Computed values

When cubic K₃Bi is calculated with DFT (PBEsol), the formation enthalpy is -0.37 eV/atom. When K3Bi (Na3Bi type, P63/mmc) is measured, the formation enthalpy is -54.1 kcal/mol (298 K).

We ran PET-OMAD-S (machine-learned potential) on TiSiC₂ (No. 156) and found that its formation enthalpy is -0.12 eV/atom.

When ScCu₆Al₆ (No. 71) is calculated with PET-OMAD-S (machine-learned potential), the formation enthalpy is -0.36 eV/atom.

When BaSbBr (No. 43) is calculated with DFT (PBEsol), the formation enthalpy is -1.03 eV/atom.

We ran DFT (LDA) on TiGeSi2N4O2 (P1) (remark: doubtful: it includes the strain energy of another functional's geometry) and found that its formation enthalpy is -1.69 eV/atom.

When ordered Si₀.₅Sn₀.₅ (No. 164) is calculated with SCAN (remark: doubtful: it includes the strain energy of another functional's geometry), the formation enthalpy is 0.23 eV/atom.

We ran DFT (PBE) on Sr₃TiMoO₇ (No. 107) and found that its formation enthalpy is -2.80 eV/atom.

We ran PET-OMat-S (machine-learned potential) on A15 Mo₃Al (No. 223) and found that its formation enthalpy is -0.21 eV/atom.

When Al₃B₅As₈ (No. 156) is calculated with PBE+D3 (remark: doubtful: it includes the strain energy of another functional's geometry), the formation enthalpy is 0.21 eV/atom.

When Mo6RhPt (P4/mmm) is calculated with PET-MAD-S 1.6 (machine-learned potential), the formation enthalpy is 0.04 eV/atom.

When CoCuAl3 (P3m1) is calculated with DFT (LDA) (remark: doubtful: it includes the strain energy of another functional's geometry), the formation enthalpy is -0.43 eV/atom.

We ran DFT (PBE) on RuCoNi₂Si₈ (No. 65) and found that its formation enthalpy is -0.39 eV/atom.

When ordered Hf₀.₅Zr₀.₅N (No. 129) is calculated with DFT (PBEsol), the formation enthalpy is -1.98 eV/atom.

When Ba₂AuSbS₄ (No. 47) is calculated with LAK (remark: doubtful: it includes the strain energy of another functional's geometry), the formation enthalpy is -1.15 eV/atom.

We ran DFT (PBE) on SiCO₄ (No. 9) (remark: doubtful: it includes the strain energy of another functional's geometry) and found that its formation enthalpy is -1.75 eV/atom.

When InGa₂N₃ (No. 186) is calculated with DFT (LDA), the formation enthalpy is -0.54 eV/atom.

When CdMg₄SeTe₄ (No. 166) is calculated with MACE-MPA-0 (machine-learned potential), the formation enthalpy is -0.78 eV/atom.

We ran DFT (PBE) on K₄ScTaCl₁₂ (No. 166) and found that its formation enthalpy is -2.02 eV/atom.

When SrFe2Bi2 (I4/mmm) is calculated with SevenNet-0 (machine-learned potential), the formation enthalpy is -0.04 eV/atom.

When HAlO₂ (No. 59) is calculated with PBE+D3(BJ), the formation enthalpy is -2.32 eV/atom. In experiments on HAlO2 (boehmite, Cmcm), the formation enthalpy is -987.4 kJ/mol (298 K).

We ran DFT (PBEsol) on WMn (No. 221) (remark: not the ground state) and found that its formation enthalpy is 0.11 eV/atom.

When ordered BaSe₀.₇₅S₀.₂₅ (No. 221) is calculated with DFT (PBE), the formation enthalpy is -2.08 eV/atom.

When AsSbSeTe₂ (No. 44) is calculated with DFT (r2SCAN), the formation enthalpy is 0.10 eV/atom.

When TaWCN (No. 25) is calculated with MACE-MPA-0 (machine-learned potential), the formation enthalpy is -0.42 eV/atom.